1. rhombohedral Ca$_2$MnPt$_3$ intermetallic [#166]: r²SCAN bulk modulus B$_0$ 117 GPa
2. tetragonal TiVMnFe intermetallic [#99]: r²SCAN bulk modulus B$_0$ 88 GPa
3. TaV2InC2 [P63/mmc]: r²SCAN bulk modulus B$_0$ 181 GPa
4. orthorhombic Y$_4$ZnGa$_3$ intermetallic [#44]: r²SCAN bulk modulus B$_0$ 70 GPa